Simulation summary

crystal	space group	case	method	result
BaAgF6	R-3m, No. 166	-	DFT-HSE06	mean density of states in a window of roughly ±0.2 eV centred on EF 0.618 states/eV per atom
face-centered cubic Au	-	+3% [110] uniaxial strain	DFT-HSE06	mean density of states in a window of roughly ±0.2 eV centred on EF 0.235 states/eV per atom; average Fermi velocity 16.28 10⁵ m/s